Calculated properties

Task: estimate the HSE06 hybrid DFT result for a tellurium substitutional on astatine (Te_At) in Ag1 At1 In2 Po3 [P1, No. 1] (substituted fraction x = 1/4).
Answer: computed widest gap in the density of states around E_F 0.437 eV and computed gap between the highest occupied and lowest unoccupied levels 0.000 eV

Task: estimate the OFR2 result for a neutral vacancy on the sulfur sublattice (V_S) in ordered ZnS0.25Te0.75 [P1, No. 1] (supercell size: 32 atoms).
Answer: computed widest gap in the density of states around E_F 1.535 eV and computed gap between the highest occupied and lowest unoccupied levels 1.535 eV